Computed values

crystal	symmetry	system	functional	remark	result	experiment
BaTiO3	#38	-2% isotropic strain within the (001) plane	optB88-vdW	-	calculated minimum direct band gap 2.488 eV	unstrained BaTiO3 (tetragonal, P4mm): smallest direct gap 3.13 eV (single crystal, 298 K, from k^2 extrapolation, optical absorption edge)
Hf2ZrGeO8	#25	-	PBEsol	-	crystallographic density D_x 8.354 g/cc; nearest-neighbor distance averaged over all atoms 2.004 Å; lattice parameter along the a axis 3.499 Å; lattice constant b 3.514 Å; cell length c 10.49 Å; avg. NN distance at the Ge site (4 neighbors) 1.963 Å	-
V2AgF8	#14	-	r²SCAN	-	maximum spin magnetic moment on a single atom 1.560 μ_B	-
Sr5Cr5Si6	Cm	on the lattice of Sr5Mo5Si6	PBEsol	doubtful	nearest-neighbor distance averaged over all atoms 2.499 Å; avg. 1NN shell distance (Cr site) 2.507 Å	-
MgZn5Se6	P3m1	+1.6% biaxial strain in the (10-10) plane, other dimensions held	LDA	-	calculated energy gap 1.20 eV	-
Al2NP	R3m	-0.5% uniaxial strain along [11-20]	PBE+D3	-	atomic volume 15.0 A^3/atom	-
NiCuSn8	#21	-	RPBE	-	calculated energy gap 0.00 eV	-
HfSiO4	#115	-	PBEsol	doubtful	nearest-neighbor distance averaged over all atoms 1.871 Å; avg. NN distance at the Si site (4 neighbors) 1.812 Å	-
Pb2SSe	P4/nmm	-	r²SCAN+rVV10	-	crystallographic density D_x 7.903 g/cc; nearest-neighbor distance averaged over all atoms 2.973 Å; lattice parameter along the a axis 4.276 Å; cell length c 12.07 Å; avg. NN distance at the Pb site (3 neighbors) 3.003 Å	-
Ag4SeTe	#7	pressure: 0.5 GPa	r²SCAN	-	atomic volume 21.6 A^3/atom	-
ScInN2	#123	+3% strain applied along the [001] axis	r²SCAN	-	lowest Γ-point phonon frequency excluding acoustic modes (imaginary reported as negative) 131.3 cm-1	-
SnSiC2	#156	+3% [1-100] uniaxial strain, lateral dimensions fixed	PBEsol	-	electron effective mass 0.39 m_e	-